Simulation summary

- InGaZnO$_{4}$ (amorphous, quench rate = 270 K/ps), O atom (bonded to 3 In and 1 Ga; 3.22 Å from the defect) at interstitial H (charge -1; as H on metal; nearest metals Zn at 1.7 Å, In at 1.8 Å, Zn at 2.9 Å, Ga at 3.2 Å and In at 3.4 Å): LAK on r2SCAN geometries (remark: such values missed their lab check; a learned potential made the glass; usually not the lowest form at this charge; includes a lasting rearrangement of the glass) electric quadrupole coupling constant C_Q of the O-17 nucleus 2.88 MHz
- B-doped rocksalt AlN with 2.08% of the cation sites substituted, stress-free, Al$_{47}$BN$_{48}$ SQS supercell, one configuration: GGA-PBEsol (remark: the same calculation in r2SCAN+rVV10 missed its lab check) energy relative to the wurtzite-type (B4) structure 236.5 meV per formula unit